Calculated properties

Ge on Si's site near the interface of SiO2 on Si0.5Ge0.5(001) strained to Si, 3.0 Å into the amorphous SiO2 from interface 1, at a site bonded to 4 O by DFT-r2SCAN (remark: one site in one model; shallow levels aren't counted) => charge state stable throughout the band gap of Si₀.₅Ge₀.₅ 0.00 e